First-principles data

We ran HSE06 on interstitial Li in alpha-quartz SiO2 (P3221) (charge 0, spin 1/2, about C1 symmetry, nucleus: O with 2 Si at 1.60 to 1.76 Å and 1 Li at 1.82 Å, 1.76 Å from the atom with the most spin) (remark: this charge is never the stable one; its structure isn't quite that of the measured centre) and found that its p-orbital spin population in the atom's PAW sphere is 0.062 electrons.
We ran HSE06 on the point defect Co_Hf in monoclinic hafnium oxide (charge -1, spin 2, about C1 symmetry, nucleus: O with 1 Co at 2.02 Å and 2 Hf at 2.02 to 2.03 Å, 2.02 Å from the atom with the most spin) and found that its p-orbital spin population in the atom's PAW sphere is 0.127 electrons.
When the point defect Pt_Si in beta-silicon nitride (charge -1, spin 1/2, about C1 symmetry, nucleus: N with 2 Si at 1.66 Å and 1 Pt at 2.12 Å, 2.12 Å from the atom with the most spin) is calculated with HSE06, the p-orbital spin population in the atom's PAW sphere is 0.137 electrons.
When the Si_Al-V_O complex in alpha-alumina (R-3c, No. 167) (charge 0, spin 1/2, about C1 symmetry, nucleus: O with 4 Al at 1.84 to 2.04 Å, 4.18 Å from the atom with the most spin) is calculated with HSE06 (remark: this charge is never the stable one), the p-orbital spin population in the atom's PAW sphere is 0.025 electrons.